Crystal	Symmetry	Functional	Result
AsCo2NiO6	R3	r2SCAN+U	minimum arsenic–oxygen bond distance d_min 1.84 Å; minimum cobalt–oxygen bond distance d_min 1.91 Å; minimum nickel–oxygen bond distance d_min 1.99 Å
PaNp2O6	Immm	r2SCAN+U	minimum protactinium–oxygen bond distance d_min 2.29 Å; minimum neptunium–oxygen bond distance d_min 2.38 Å
Mo3Nb3W2	Immm	r2SCAN	minimum tungsten–molybdenum bond distance d_min 2.75 Å; minimum niobium–molybdenum bond distance d_min 2.77 Å; minimum niobium–tungsten bond distance d_min 2.77 Å; distance between nearest niobium atoms 2.78 Å
Ca5Sr2	C2/c	r2SCAN	distance between nearest calcium atoms 3.91 Å; minimum strontium–calcium bond distance d_min 4.03 Å